Cd1 Ti1 in P4/nmm (+1% biaxial strain in the (001) plane) was studied in DFT-PBEsol (remark: doubtful), where its energy relative to the unstrained cell equals 1.669 meV/atom.
α-titanium in P6_3/mmc (+1.6% biaxial strain in the (0001) plane) was studied in GFN1-xTB (tight binding), where its energy relative to the unstrained cell equals 7.872 meV/atom and its mean in-plane stress, positive in tension equals 3.993 GPa.
rutile GeO2 in P42/mnm (+1% biaxial strain in the (001) plane) was studied in rigid-ion Morse (force field), where its energy relative to the unstrained cell equals 2.836 meV/atom and its mean in-plane stress, positive in tension equals 4.708 GPa.
2H-tin disulfide in P-3m1 (+0.5% biaxial strain in the (0001) plane) was studied in PET-OMat-S+D3(BJ) (machine-learned potential), where its energy relative to the unstrained cell equals 0.502 meV/atom and its mean in-plane stress, positive in tension equals 0.704 GPa.
Cs2TeI6 (cesium tellurium iodide) in Fm-3m (+2.4% biaxial strain in the (001) plane, other dimensions held) was studied in DFT-PBEsol, where its energy relative to the unstrained cell equals 3.342 meV/atom and its mean in-plane stress, positive in tension equals 0.510 GPa.
C2 Hf1 Si1 in P3m1 (+1% uniaxial strain along [1-100]) was studied in PET-OMat-S (machine-learned potential), where its energy relative to the unstrained cell equals 0.669 meV/atom and its uniaxial stress, positive in tension equals 1.731 GPa.
Within PBE+D3, AlSb (aluminum antimonide) in F-43m (-1.5% biaxial strain in the (110) plane) is found to have an energy relative to the unstrained cell of 4.670 meV/atom and a mean in-plane stress, positive in tension of -1.693 GPa.
ordered Ga0.5Al0.5Sb in P-4m2 (+1.5% biaxial strain in the (001) plane) was studied in DFT-PBEsol, where its energy relative to the unstrained cell equals 3.138 meV/atom and its mean in-plane stress, positive in tension equals 1.174 GPa.